KBiO(SO₄) in P-1 by r2SCAN => ρ_calc 4.65 g/cm^3, E_compound − E_competing phases 55 meV atom⁻¹, atomization energy per atom 4.18 eV atom⁻¹